Simulation summary

Q: What does r2SCAN shifted to the HSE06 gap give for RbNa2AgO2 (Pnnm)?
A: The static index of refraction (electronic only) is 1.84, the ε$_∞$ is 3.39, the n(589 nm) is 1.91, the Δn (long-wavelength limit) is 0.084, the Δn at 589 nm is 0.093 and the Abbe number (ν$_d$) is 16.

Q: What does DFT (r2SCAN) give for Cu$_2$Pt (#12)?
A: The interband contribution to ε$_2$ at 0.5 eV is 55, the interband contribution to ε$_2$ at 0.75 eV is 33, the interband contribution to ε$_2$ at 1 eV is 28, the interband contribution to ε$_2$ at 1.25 eV is 26, the interband contribution to ε$_2$ at 1.5 eV is 25 and the interband contribution to ε$_2$ at 2 eV is 21.

Q: What does DFT (r2SCAN) give for Y3Mg9Ag2 (Immm) (remark: metallic, and in good metals electrons carry most of the heat)?
A: The K/G is 2.90, the speed of sound (longitudinal) is 4.47 km s⁻¹, the transverse sound velocity is 2.18 km s⁻¹, the mean acoustic wave velocity is 2.45 km s⁻¹, the θ$_{Debye}$ is 253 K and the minimum lattice contribution to the thermal conductivity is 0.59 W/(m K).

Q: What does hybrid DFT (HSE06) give for MoH$_2$Br$_8$ (#12)?
A: The theoretical E$_g$ (direct) is 1.09 eV, the theoretical band gap with SOC is 0.82 eV and the theoretical min. direct gap (incl. SOC) is 0.92 eV.

Task: estimate the DFT (r2SCAN) result for BaCa2 (Immm).
Answer: stiffness matrix element C$_{44}$ 13.3 GPa, stiffness matrix element C$_{55}$ 2.5 GPa and stiffness matrix element C$_{66}$ 13.8 GPa

Q: What does DFT (r2SCAN) give for Ga$_2$Pd$_5$MgCa$_2$ (#127)?
A: The Fermi-level DOS projected onto Ca 3d orbitals (per eV per Ca atom) is 0.26, the Fermi-level DOS projected onto Pd 4d orbitals (per eV per Pd atom) is 0.20, the Fermi-level DOS projected onto Ga 4s orbitals (per eV per Ga atom) is 0.11 and the Fermi-level DOS projected onto Ga 4p orbitals (per eV per Ga atom) is 0.44.

Q: What does r2SCAN+U give for MnNi$_3$Mg$_3$O$_8$ (#166)?
A: The incompressibility is 167 GPa.

Q: What does DFT (r2SCAN) give for MnZn2 (I41/amd)?
A: The ΔH$_f$ is -0.1 eV per atom.

Q: What does DFT (r2SCAN) give for beta-quartz GeO2 (P6222)?
A: The ΔH$_f$ is -1.7 eV per atom.
Experimentally, GeO2 (phase not stated) has a formation enthalpy of -538 kJ/mol (298 K).

Q: What does DFT (r2SCAN) give for Pd4Pt3Cu2 (C2/m)?
A: The DOS at E$_F$ with SOC is 1.25 per eV per atom.

Task: estimate the DFT (r2SCAN) result for M-fergusonite NbSmO$_4$.
Answer: stiffness matrix element C$_{46}$ 3.1 GPa

Task: estimate the DFT (r2SCAN) result for Co$_6$BaAs$_4$ (#139).
Answer: plasma energy 3.26 eV, root-mean-square Fermi velocity 3.85 ×10⁵ m/s, product of electrical resistivity ρ and carrier mean free path λ 18.2 ×10⁻¹⁶ Ω m², smallest intraband plasma frequency 2.19 eV, ω$_p$,max 3.68 eV and resistivity–mean free path product along the best axis 14.4 ×10⁻¹⁶ Ω m²

Task: estimate the DFT (r2SCAN) result for Ba$_5$O$_{14}$P$_3$ (#176).
Answer: G-modulus 27.6 GPa, elastic modulus (E) 73.2 GPa, Poisson ratio (ν) 0.33, volumetric mass density 4.77 g/cm³, B 70.1 GPa and universal elastic anisotropy (A$_U$) 0.12

Task: estimate the r2SCAN+rVV10 result for PbTlSeCl (#160).
Answer: ΔH$_f$ -0.9 eV per atom

Task: estimate the hybrid DFT (HSE06) result for Cs$_3$PoF$_8$ (#121).
Answer: theoretical E$_g$ (direct) 2.41 eV

Q: What does r2SCAN + spin-orbit coupling give for ClF$_6$B (#14)?
A: The spin-splitting energy ΔE (VB) is 0.00 meV, the k-linear spin-splitting coefficient of the valence band is 0.00 eV Å, the spin splitting of the conduction band is 0.00 meV and the conduction-band spin-splitting coefficient α is 0.00 eV Å.